Computed values

MoTl6 (space group #225); MACE-MPA-0 (machine-learned potential); formation energy from the elements: 0.49 eV atom⁻¹
CuTiS2 (space group #164); DFT-LDA (remark: doubtful: it includes the strain energy of another functional's geometry); formation energy from the elements: -1.13 eV atom⁻¹
YPd2B2C (space group I4/mmm); DFT (PBE); formation energy from the elements: -0.51 eV atom⁻¹
TiTaNiAl9 (space group #42); DFT (PBEsol) (remark: doubtful: it includes the strain energy of another functional's geometry); formation energy from the elements: -0.25 eV atom⁻¹
In8Se7S (space group #6); r2SCAN+D3(BJ); formation energy from the elements: -0.67 eV atom⁻¹
MnHg2Sn2 (space group Fmmm); vdW-DF-C09; formation energy from the elements: 0.07 eV atom⁻¹
SnVS3Se (space group #156); PBE+D3(BJ); formation energy from the elements: -0.47 eV atom⁻¹
Fe2CoNi (space group #10); DFT (PBEsol); formation energy from the elements: 0.04 eV atom⁻¹
WC-type NbN (space group P-6m2); PET-OMAD-S (machine-learned potential); formation energy from the elements: -1.35 eV atom⁻¹ [experimental value: NbN (phase not stated): formation enthalpy -235.1 kJ/mol (298 K)]
HfMo2Si6 (space group #21); PET-OMAD-S (machine-learned potential); formation energy from the elements: -0.55 eV atom⁻¹
ScGd (space group #221); SevenNet-0 (machine-learned potential) (remark: not the ground state); formation energy from the elements: 0.03 eV atom⁻¹
InGa3Al2Sb6 (space group #156); SCAN (remark: doubtful: it includes the strain energy of another functional's geometry); formation energy from the elements: -0.18 eV atom⁻¹